a-SiO2 (4.1 OH/nm²), reaction O-H* + Hf(OiPr)4 → O-Hf(OiPr)3* + iPrOH (Hf(OiPr)4 = tetraisopropoxohafnium) at a full inhibitor layer of acetic acid (bound by AcOH + OH* → C2H3O2* + H2O; 3.4 per nm²), 1.45 nm² supercell
functional: r2SCAN+rVV10
remark: not checked against measurements; from a constrained structure, not a true saddle; one patch of a glass that a learned potential made; the slab has a lower form; the true top may be higher
transition-state energy (relative to the separated reactants): -0.74 eV
activation barrier (from the adsorbed state): 0.92 eV
shift of the transition-state energy by the inhibitor (inhibited less uninhibited surface, each at its best site): 0.58 eV

Cu2O(100) with 5.6 bridging OH per nm² (a model of copper's native oxide), reaction O-H* + MoOCl4 → O-MoOCl3* + HCl, 1.43 nm² cell
functional: HSE06-D3(BJ)//r2SCAN+rVV10
remark: not checked against measurements; its electronic state is in doubt
reaction energy (from the separated reactants to the adsorbed products): -2.09 eV
reaction energy (from the separated reactants to the separated products): -1.87 eV
desorption energy of the gaseous product: 0.22 eV

β-Sr2GeN2, r2SCAN-relaxed structure, a < b < c
functional: LAK
remark: its Fermi surface is small, so slight doping could change this greatly
product ρλ of resistivity and mean free path (constant mean free path, along a): 160 ×10⁻¹⁶ Ω m²
product ρλ of resistivity and mean free path (constant mean free path, along b): 1600 ×10⁻¹⁶ Ω m²
product ρλ of resistivity and mean free path (constant mean free path, along c): 425 ×10⁻¹⁶ Ω m²
product ρλ of resistivity and mean free path (constant mean free path, from the conductivity's mean over directions): 325 ×10⁻¹⁶ Ω m²

gaseous Y(iBu)3
functional: PBE0-D3(BJ)
dipole moment: 0.38 D
HOMO energy: -5.56 eV
calculated HOMO-LUMO gap: 4.96 eV
zero-point energy: 939.7 kJ/mol
standard entropy at 298 K: 596 J/(mol K)
harmonic wavenumber of the strongest infrared band: 2549 cm-1